When Mn3NaSi3 (space group P63/m, #176) is calculated with r²SCAN (remark: the magnetic order is undecided), the net magnetic moment is 1.33 μB/atom.

When Mg2P2Se6 (space group R-3, #148) is calculated with HSEsol, the net magnetic moment is 0.00 μB/atom.

We ran r²SCAN+rVV10 on Ba10Ga4O (space group I222) and found that its net magnetic moment is 0.13 μB/atom.

We ran r²SCAN+rVV10 on W2HfO2Se4 (space group P-3m1, #164) and found that its net magnetic moment is 0.00 μB/atom.

When Rh6ScSiAs3 (space group P-6m2, #187) is calculated with r²SCAN, the net magnetic moment is 0.00 μB/atom.

We ran r²SCAN+rVV10 on SnZnRu2 (space group P4/mmm, #123) (remark: the magnetic order is undecided) and found that its net magnetic moment is 0.10 μB/atom.

When Na2PoO4 (space group Pbcn, #60) is calculated with r²SCAN, the net magnetic moment is 0.00 μB/atom.

We ran GGA-PBEsol on Zn2Nb7C6 (space group R-3m, #166) and found that its net magnetic moment is 0.00 μB/atom.

We ran r²SCAN on Hf6N2Po (space group P21212, #18) and found that its net magnetic moment is 0.00 μB/atom.

We ran r²SCAN on ordered Cs0.5Rb0.5TeOF5 (space group P1, #1) and found that its net magnetic moment is 0.00 μB/atom.

We ran HSE on HgCaO2 (space group R-3m, #166) and found that its net magnetic moment is 0.00 μB/atom.

We ran HSE on Ti15AlO32 (space group I-4m2, #119) (remark: the magnetic order is undecided) and found that its net magnetic moment is 0.02 μB/atom.